First-principles data

r2SCAN run on LiIrF6 (R-3) finished: energy above hull (E_hull) = 0.0 meV/atom, crystal binding energy relative to isolated atoms = 3.84 eV atom⁻¹, calculated density = 5.29 g/cc, formation energy per atom including spin-orbit coupling = -2.123 eV atom⁻¹
r2SCAN run on Ag3PS4 (silver orthothiophosphate) (Pmn21) finished: C11 = 65.2 GPa, C12 = 46.5 GPa, C13 = 25.1 GPa, C22 = 80.4 GPa, C23 = 49.0 GPa, C33 = 44.3 GPa